DFT results

formula & symmetry & system & functional & result \\
\hline
YNiIrSi2 & I-4m2 & 193Ir Mössbauer spectrum & r2SCAN meta-GGA & electric quadrupole splitting at the iridium nucleus -1.70 mm/s; Vzz at the Ir nucleus -11.0 ×10²¹ V/m²; EFG asymmetry parameter η at the Ir site 0.00 \\
Sr-Rh-Pd-Sn compound Sr2Rh3PdSn4 & P-4m2, no. 115 & - & r2SCAN meta-GGA & universal anisotropy factor AU 1.0 \\